With PBEsol, we obtain for Zn2AsI (R3m) a lattice constant a of 4.156 Å, a cell parameter along the c axis of 21.46 Å, a D_calc of 5.160 g cm⁻³, an avg. NN distance r_NN of 2.468 Å, a shortest bond length from As to its first coordination sphere of 2.345 Å and a largest As–ligand distance in the first coordination shell of 2.401 Å.
Calculations on the lanthanum scandium germanide La3ScGe3 (P-6m2) (at p = 1.5 GPa) with PBE yield an atomic volume of 28.5 Å³ per atom.